## TaGa3 (space group I4/mmm)
HSE06 with spin–orbit coupling results
S (undoped, 300 K): -10 μV/K
S (undoped, 600 K): -14 μV/K
S (undoped, 900 K): -17 μV/K

## Sc2Rh5AlB2 (space group P4/mbm)
r²SCAN with spin–orbit coupling results
remark: The undoped crystal's own electrons and holes change the coefficient by 10 μV/K or more up to 10²¹ per cm³ at 300 K, up to 10²¹ at 600 K and up to 10²¹ at 900 K, and the second set's often at heavier doping and lower temperature too. Those values hang on the overlap, and on giving electrons and holes the same relaxation time. r2SCAN can close a real gap. HSE06 gives these bands no gap
S (undoped, 300 K): 26 μV/K
S (undoped, 600 K): 34 μV/K
S (undoped, 900 K): 28 μV/K

## AlGeTe (space group R-3m)
HSE06 with spin–orbit coupling results
S (undoped, 600 K): -396 μV/K
S (undoped, 900 K): -211 μV/K

## AgIn3Se5 (space group P1)
r²SCAN with spin–orbit coupling results
remark: The undoped crystal's own electrons and holes change the coefficient by 10 μV/K or more up to 10¹⁸ per cm³ at 900 K, and the second set's often at heavier doping and lower temperature too. Those values hang on the gap, and on giving electrons and holes the same relaxation time. r2SCAN usually makes a gap too narrow. HSE06 gives these bands a gap of 1.28 eV
S (undoped, 600 K): -541 μV/K
S (undoped, 900 K): -377 μV/K